VO$_{2}$ (vanadium dioxide) (space group Fm$\bar{3}$m); AM05 (remark: doubtful: it includes the strain energy of another functional's geometry); energy per atom referenced to the C2/m structure 332.7 meV/atom
NbAs$_{2}$ (niobium diarsenide) (space group C2/m), starting from the C2 structure; AM05; energy per atom referenced to the C2/m structure 0.01 meV/atom
rhombohedral cadmium metastannate; PBE+rVV10L (remark: doubtful: it includes the strain energy of another functional's geometry); energy per atom referenced to the C2/m structure -99.72 meV/atom
Al$_{2}$O$_{3}$ (aluminum oxide) (space group R$\bar{3}$); LDA; energy per atom referenced to the C2/m structure 32.08 meV/atom
Pd-Ni compound PdNi (space group R$\bar{3}$m); MACE-MPA-0 (machine-learned potential); energy per atom referenced to the C2/m structure 35.10 meV/atom
ordered Mg$_{0.5}$Zn$_{0.5}$O (space group P3m1); PBE; energy per atom referenced to the C2/m structure -38.93 meV/atom
rutile hafnia; r2SCAN; energy per atom referenced to the C2/m structure -44.01 meV/atom
rutile TiO2 (space group P42/mnm); PBE; energy per atom referenced to the C2/m structure 37.26 meV/atom
tetragonal Bi$_{2}$Pd; PET-OMAD-S (machine-learned potential) (remark: doubtful: it includes the strain energy of another functional's geometry); energy per atom referenced to the C2/m structure 34.41 meV/atom
paraelectric LN; vdW-DF-cx (remark: doubtful: it includes the strain energy of another functional's geometry); energy per atom referenced to the C2/m structure -34.38 meV/atom